Computed values

crystal & system & functional & remark & net growth per cycle (GPC) of Rh at 300 °C [atoms/nm²] & net growth per cycle (GPC) of Rh at 400 °C [atoms/nm²] \\
\hline
Rh thermal ALD on Rh(211) with Rh(CH$_2$CHCH$_2$)$_3$ as the precursor and O$_3$ as the co-reactant & doses: 10 Pa for 2 s then 100 Pa for 10 s, with 5 s purges & a mean-field microkinetic model on optB88-vdW//rev-vdW-DF2 (worse than guessing on published processes) & this model missed its lab check; every site acts as a step edge in the model; the precursor already loosens a ligand as it lands; the model has no sink for the precursor's carbon, so any that stays limits growth; saturation is unsure, as dense layers rebuild the surface; self-limited growth & 2.1 & 2.1 \\